Calculated properties

With r2SCAN, of the electrons alone, at long wavelengths, we obtain for hexagonal LaBN2 [P-6] a real part of the refractive index of 2.396 and a refractive index anisotropy (Δn) of 0.055. Calculations on rhombohedral GaInZnO4 [R3m] with r2SCAN, of the electrons alone, at long wavelengths yield a real part of the refractive index of 2.020 and a refractive index anisotropy (Δn) of 0.011.